DFT results

compound & case & theory & remark & result \\
\hline
HfO$_{2}$(-111) (monoclinic, hydroxylated, 2.3 terminal OH nm⁻² + 2.3 bridging OH nm⁻²) & O atom (in CH3O3S; bonded to S; accepting an H bond from O) of the adsorbed product of the step OH* + MeSO3H → O3SMe* + H2O, coverage 0.76 per nm² & r²SCAN ΔSCF on r²SCAN+rVV10 geometries & not checked against measurements; the product may have lower forms & initial-state part of the O 1s shift (relative to O bonded to S in gaseous MeSO3H) 0.32 eV \\
silanol-terminated SiO$_{2}$ (α-cristobalite, (101) face) with 4.9 single ≡Si–OH sites per nm² & O atom (in CH5O3Si; bonded to H and O; accepting an H bond from O, donating an H bond to O) of the adsorbed product of the step O-SiH2Me* + O3 → O-SiHMe(OOOH)* (earlier: SiH3Me binds at O-H and loses H as H2), coverage 0.61 per nm² & r²SCAN ΔSCF on r²SCAN+rVV10 geometries & its lab check passed, but had no case like this; the product may have lower forms & O 1s BE shift from the substrate line (initial-state part only) 1.55 eV \\